Simulation summary

compound, symmetry, theory, real part of the dielectric constant at a wavelength of 633 nm, dielectric loss factor ε″ at 633 nm wavelength
MgZnSn2, P4/mmm, DFT (r2SCAN), -32, 19
CaNi2Ge, "P63/mmc, No. 194", DFT (r2SCAN), -2.4, 9.8
Mg4AuIn, "Pmmm, No. 47", DFT (r2SCAN), -5.5, 26
VMoP2, "Imm2, No. 44", DFT (r2SCAN), 8.1, 24
Ru4Rh3Pt2, C2/m, DFT (r2SCAN), -34, 40
CaCoP, P213, DFT (r2SCAN), -1.5, 14
WPt2Zn, P4/mmm, DFT (r2SCAN), -5.3, 21
Ti2V2Co, "I4/mmm, No. 139", DFT (r2SCAN), -0.98, 28
NbV2Ru3, "P4/mmm, No. 123", DFT (r2SCAN), 15, 44
Zn4InGa, "F-43m, No. 216", DFT (r2SCAN), -49, 15
La8RuRh2, "C2/m, No. 12", DFT (r2SCAN), -5.2, 18
Y3Ga7Al2, "Cmmm, No. 65", DFT (r2SCAN), -2.7, 29
Sc5Ni3, "P63/mcm, No. 193", DFT (r2SCAN), 2.3, 17
ScPd5Pt6, Immm, DFT (r2SCAN), -17, 21
SrBiO3, "R-3, No. 148", DFT (r2SCAN), 4.3, 0.03
Hf2PtGa2, "P4/mbm, No. 127", DFT (r2SCAN), 9.1, 19
Ca5GaBi6, "C2/m, No. 12", r²SCAN+rVV10, -3.2, 13
Sr2GaGe3, "Cm, No. 8", DFT (r2SCAN), 13, 11
Pd5Au5In2, "C2/m, No. 12", DFT (r2SCAN), -8.6, 14
Ti5GaAl2, "I4/mmm, No. 139", DFT (r2SCAN), -1.7, 18
Y5Mg2Ni2, "Cmce, No. 64", DFT (r2SCAN), -5.4, 18
Rh2ZnAl, "P4/mmm, No. 123", DFT (r2SCAN), -0.58, 15
Ag2RuO4, "C2/m, No. 12", DFT (r2SCAN), 2.5, 12
DyAu3Al7, "R-3c, No. 167", DFT (r2SCAN), 7.8, 33